Simulation summary

crystal, system, functional, remark, "segregation energy from layer 6 to layer 4, negative if favorable [eV]"
H-covered (0001) surface of GaN, "neutral Sb atom on N's site, θ(H) = 3/4, in-plane cell area 1.05 nm²", RPBE//r²SCAN+rVV10, r2SCAN+rVV10 missed its lab check; includes a rearrangement of the surface, -0.58